Simulation summary

| crystal | symmetry | system | functional | remark | result |
|---|---|---|---|---|---|
| gallium mononitride | - | F atom occupying a N lattice site neighboring a Mn atom occupying a Ga lattice site, charge +1, spin 5/2, about Cs symmetry, nucleus: Ga with 4 N at 1.92 to 1.96 Å, 3.12 Å from the atom with the most spin, mean of 2 alike | DD-PBE0 on HSE06 geometries | - | ⁶⁹Ga quadrupolar coupling constant CQ -6.71 MHz; Voronoi atomic spin population ρ 0.008 electrons |
| β-Ga2O3 | C2/m | Ge on Ga's site next to N on O's site, charge +1, spin 1/2, on the Ga site with 4 O at a mean 1.84 Å and the O site with 3 Ga at a mean 1.87 Å, about C1 symmetry, nucleus: Ga with 4 O at 1.82 to 1.87 Å, 3.39 Å from the atom with the most spin | r2SCAN on HSE06 geometries | - | ⁶⁹Ga quadrupolar coupling constant CQ -16.4 MHz; Voronoi atomic spin population ρ -0.001 electrons |
| monoclinic indium gallium zinc oxide | #10 | Tc atom occupying a Ga lattice site, Ga and Zn ordered in rows, charge +1, spin 3/2, about Cs symmetry, nucleus: Ga with 5 O at 1.86 to 2.21 Å, 3.41 Å from the atom with the most spin, mean of 2 alike | HSE | - | ⁶⁹Ga quadrupolar coupling constant CQ 13.6 MHz; electric field gradient asymmetry parameter 0.77; Voronoi atomic spin population ρ 0.013 electrons; local s-channel spin population (PAW-sphere projection) 0.006 electrons; l = 1 component of the spin population in the atom's PAW sphere 0.007 electrons; d-orbital spin population in the atom's PAW sphere 0.003 electrons |
| bixbyite diindium trioxide | #206 | Ga atom occupying an In lattice site neighboring a N atom occupying an O lattice site, charge 0, spin 1/2, on the In site with 6 O at a mean 2.19 Å, about C1 symmetry, nucleus: Ga with 4 O at 1.97 to 2.25 Å and 1 N at 2.00 Å, part of the defect, 2.0 Å from the atom with the most spin | DD-PBE0 on HSE06 geometries | - | ⁶⁹Ga quadrupolar coupling constant CQ -18.8 MHz; Voronoi atomic spin population ρ -0.009 electrons |
| monoclinic zirconium(IV) oxide | #14 | Ga atom occupying a Zr lattice site neighboring a Hf atom occupying a Zr lattice site, charge 0, spin 1/2, about C1 symmetry, nucleus: Ga with 6 O at 1.91 to 2.17 Å, part of the defect, 2.17 Å from the atom with the most spin | DD-PBE0 on HSE06 geometries | a lower, rearranged state exists | ⁶⁹Ga quadrupolar coupling constant CQ 24.1 MHz; Voronoi atomic spin population ρ -0.007 electrons |
| corundum (aluminum(III) oxide) | - | F atom occupying an O lattice site neighboring a Ga atom occupying an Al lattice site, charge 0, spin 1/2, about C1 symmetry, nucleus: Ga with 5 O at 1.93 to 2.25 Å, part of the defect and with the most spin | PBEsol on HSE06 geometries | this charge is never the stable one | ⁶⁹Ga quadrupolar coupling constant CQ 13.1 MHz; Voronoi atomic spin population ρ 0.430 electrons |